First-principles data

Compound	System	Functional	Remark	Cu 2p3/2 core-level binding energy relative to EF (calibrated against one experimental peak) [eV]	Cu 2p3/2 binding energy shift relative to the substrate peak [eV]
bare Cu(111)	surface Cu atom (bonded to 9 Cu, and to Cl of the adsorbate; level with the adsorbate-free surface's top heavy atom; one of 8 alike) beside reacted CCl4 (split into CCl2 (on Cu) and 2 × Cl (on Cu)), coverage 1.14 per nm²	RPBE ΔSCF on r²SCAN+rVV10 geometries	its lab check passed, but had no case like this; other products may be lower	932.61	-0.20